Simulation summary

Within PET-OMat-S (machine-learned potential), Sr2PtAgAs2 [P-6m2] is found to have an elastic constant C44 of 23.34 GPa.

BiSb3Se6 [R3m] was studied in LDA, where its elastic constant C44 equals 36.29 GPa and its Poisson's ratio (Hill average) equals 0.241.

HgCd2S3 [P3m1] was studied in PBEsol, where its elastic constant C44 equals 14.76 GPa, its Poisson's ratio (Hill average) equals 0.372, its longitudinal speed of sound in a polycrystal equals 3.804 km/s, its transverse speed of sound in a polycrystal equals 1.715 km/s and its elastic Debye temperature equals 197.2 K.

Within MACE-MPA-0 (machine-learned potential), InAlO3 [R3c] is found to have an elastic constant C44 of 84.46 GPa, a Poisson's ratio (Hill average) of 0.269, a longitudinal speed of sound in a polycrystal of 6.956 km/s, a transverse speed of sound in a polycrystal of 3.909 km/s and an elastic Debye temperature of 590.4 K.

Within MACE-MPA-0 (machine-learned potential), ordered Hf0.5Ti0.5CoSb [R3m] is found to have an elastic constant C44 of 80.89 GPa and a Poisson's ratio (Hill average) of 0.306.

CoRu3Mo3 [R3m] was studied in PET-OMat-S (machine-learned potential), where its elastic constant C44 equals 86.26 GPa, its Poisson's ratio (Hill average) equals 0.334, its longitudinal speed of sound in a polycrystal equals 5.841 km/s, its transverse speed of sound in a polycrystal equals 2.917 km/s and its elastic Debye temperature equals 401.9 K.

Within MACE-MPA-0+D3(BJ) (machine-learned potential), Rb2LiFeF6 [P-3m1] is found to have an elastic constant C44 of 4.63 GPa.

Within MEAM (force field), Ni3Cr [P-6m2] is found to have an elastic constant C44 of 53.81 GPa, a Poisson's ratio (Hill average) of 0.322, a longitudinal speed of sound in a polycrystal of 5.748 km/s, a transverse speed of sound in a polycrystal of 2.943 km/s and an elastic Debye temperature of 438.6 K.

Within SevenNet-l3i5 (machine-learned potential), AgCo [P-6m2] is found to have an elastic constant C44 of 33.92 GPa.

LaNO4 [I41/amd] was studied in MACE-MPA-0 (machine-learned potential), where its elastic constant C44 equals 28.42 GPa, its Poisson's ratio (Hill average) equals 0.391, its longitudinal speed of sound in a polycrystal equals 4.987 km/s, its transverse speed of sound in a polycrystal equals 2.113 km/s and its elastic Debye temperature equals 304.9 K.

Hf5C2N3 [R-3m] was studied in PET-MAD-S 1.6 (machine-learned potential), where its elastic constant C44 equals 179.4 GPa.

Within LDA, Cd2Zn2TeSe3 [R3m] (remark: doubtful) is found to have an elastic constant C44 of 17.77 GPa, a Poisson's ratio (Hill average) of 0.396, a longitudinal speed of sound in a polycrystal of 3.581 km/s, a transverse speed of sound in a polycrystal of 1.489 km/s and an elastic Debye temperature of 170.0 K.

Within PBEsol, SnBa3O5 [I4/mcm] is found to have an elastic constant C44 of 44.48 GPa and a highest zone-centre vibration of the computed cell of 681.8 cm⁻¹.

ordered AlAs0.5Sb0.5 [Cm] was studied in SevenNet-l3i5 (machine-learned potential), where its elastic constant C44 equals 20.91 GPa.

K2TiF6 [P-3m1] was studied in SevenNet-0 (machine-learned potential), where its elastic constant C44 equals 4.32 GPa, its Poisson's ratio (Hill average) equals 0.349, its longitudinal speed of sound in a polycrystal equals 3.683 km/s, its transverse speed of sound in a polycrystal equals 1.773 km/s and its elastic Debye temperature equals 237.4 K.

Within MACE-MPA-0 (machine-learned potential), Sn2BiNaO6 [R3] is found to have an elastic constant C44 of 58.55 GPa, a highest zone-centre vibration of the computed cell of 657.4 cm⁻¹, a Poisson's ratio (Hill average) of 0.277, a longitudinal speed of sound in a polycrystal of 5.150 km/s, a transverse speed of sound in a polycrystal of 2.860 km/s and an elastic Debye temperature of 399.2 K.

MoHfCN [P3m1] was studied in MACE-MPA-0 (machine-learned potential), where its elastic constant C44 equals 45.14 GPa.

PbHfSi4N8 [R3m] was studied in PET-MAD-S 1.6 (machine-learned potential), where its elastic constant C44 equals 81.13 GPa, its highest zone-centre vibration of the computed cell equals 933.9 cm⁻¹ and its energy of mixing from HfSi2N4 and PbSi2N4 in the R3m structure equals 38.83 meV/atom.

Within SevenNet-l3i5 (machine-learned potential), Co3Ru4 [R-3m] is found to have an elastic constant C44 of 67.52 GPa, a Poisson's ratio (Hill average) of 0.341, a longitudinal speed of sound in a polycrystal of 5.927 km/s, a transverse speed of sound in a polycrystal of 2.913 km/s and an elastic Debye temperature of 417.3 K.

GaInO3 [R3c] was studied in MACE-MPA-0 (machine-learned potential), where its elastic constant C44 equals 64.38 GPa, its Poisson's ratio (Hill average) equals 0.308, its longitudinal speed of sound in a polycrystal equals 6.180 km/s, its transverse speed of sound in a polycrystal equals 3.257 km/s and its elastic Debye temperature equals 481.3 K.

Within PET-OMat-S (machine-learned potential), YSc2N3 [P-3m1] is found to have an elastic constant C44 of 132.0 GPa.

Within MACE-MPA-0+D3(BJ) (machine-learned potential), In4Ga4SSe7 [P3m1] is found to have an elastic constant C44 of 11.49 GPa and a Poisson's ratio (Hill average) of 0.269.

Ge6S3Se2Te [P3m1] was studied in PET-OMat-S (machine-learned potential), where its elastic constant C44 equals 28.62 GPa and its Poisson's ratio (Hill average) equals 0.251.

NiPd [P-6m2] was studied in EAM (force field), where its elastic constant C44 equals 34.74 GPa, its Poisson's ratio (Hill average) equals 0.363, its longitudinal speed of sound in a polycrystal equals 4.541 km/s, its transverse speed of sound in a polycrystal equals 2.103 km/s and its elastic Debye temperature equals 297.9 K.